Simulation summary

With PET-OMAD-S (machine-learned potential), we obtain for Sc5Al3C (P63/mcm) a lowest zone-center optical phonon frequency (negative if imaginary) of -89.82 cm^-1.